Computed values

Calculations on the band of the Si-O stretch of O bonded to Hf and Si (mixed with the Hf-O stretch of O bonded to Hf and Si; one mode per cell) at the reacting site before the step O-HfCl3* + tBuOH → O-HfCl2(OtBu)* + HCl (earlier: HfCl4 binds at O-H and loses Cl as HCl) on hydroxylated α-cristobalite SiO<sub>2</sub>(101) (single silanols, 4.9 OH/nm²) (supercell cross-section 1.6 nm²) with PBEsol yield a mean bond length ⟨r⟩ of the stretching bonds of 1.629 angstrom.
Calculations on the band of the Si-Cl stretch of Cl bonded to Si (2 modes per cell) at the reacting site after the step SiH2Cl2(g) → SiH2Cl* + Cl* (at the two atoms of one dimer (bare Si and bare Si)) on (2×1) Si(001) with H termination everywhere else (supercell cross-section 2.4 nm²) with rev-vdW-DF2 (remark: the product may have lower forms) yield a mean bond length ⟨r⟩ of the stretching bonds of 2.090 angstrom.
Calculations on the band of the antisymmetric Si-N stretch of NH bonded to two Si (one mode per cell) at the reacting site before the step N-H* + Si(nPr)Cl3 → N-Si(nPr)Cl2* + HCl on β-Si3N4(0001) with 6.0 NH2 and 6.0 NH per nm² (1.5 nm² cell) with r2SCAN+rVV10 yield a mean bond length ⟨r⟩ of the stretching bonds of 1.709 angstrom and a Cartesian force constant of the bonded pair projected onto the bond axis of 20.4 eV/Å².
With PBEsol, we obtain for the band of the symmetric C-H stretch of CH3 bonded to C (2 modes per cell) at the reacting site after the step O-AlMe(OiPr)* + H2O → O-Al(OH)(OiPr)* + CH4 (earlier: AlMe2(OiPr) monomer binds at O-H and loses Me as CH4) on amorphous InGaZnO<sub>4</sub> surface model (OH coverage = 6.9 nm⁻²) (supercell cross-section 1.2 nm²) (remark: one small patch, and a learned potential made the glass; the product may have lower forms) a mean bond length ⟨r⟩ of the stretching bonds of 1.104 angstrom.
With r2SCAN+rVV10, we obtain for the band of the C-C stretch of CH bonded to two C and Ru (mixed with the bend of CH bonded to two C and Ru; 3 modes per cell) at the reacting site after the step O-H* + Ru(EtCp)(dmpd) → O-Ru(EtCp)* + Hdmpd (dmpd = 2,4-dimethylpentadienyl) on hydroxylated (-111)-oriented monoclinic HfO<sub>2</sub> surface with 2.3 × 10¹⁴ terminal and 2.3 × 10¹⁴ bridging OH per cm² (supercell cross-section 1.3 nm²) (remark: the product may have lower forms) a mean bond length ⟨r⟩ of the stretching bonds of 1.435 angstrom, a Cartesian force constant of the bonded pair projected onto the bond axis of 27.2 eV/Å² and a weight of the assigned motion in the band of 45 %.